Calculated properties

crystal	space group	system	method	result
ε-InSe	-	-	PBE+D3(BJ)	volume 29.3 Å³/atom
KF	Fm-3m	(001) surface, 10.6 Å film	DFT-HSE06	electron affinity 0.83 eV